tetragonal IrKP (space group P4/nmm, no. 129) by r²SCAN+rVV10 -> cell volume per atom 26.7 A^3/atom
3C-BN (10 µm thick, doping 2e15 cm⁻³) by Band-to-band tunnelling model with HSE06 gap and PBE momentum matrix elements (remark: an upper limit) -> log10 of the tunneling current at the breakdown voltage -20 A/cm²
orthorhombic SrAlO4B (space group Pccn, no. 56) by r2SCAN meta-GGA -> hole polaron level depth (ε_pol − E_VBM) 2.64 eV, STH binding energy 1.10 eV
rhombohedral AlB (space group R-3m, no. 166) by r2SCAN meta-GGA -> net magnetization 0.00 μ_B/atom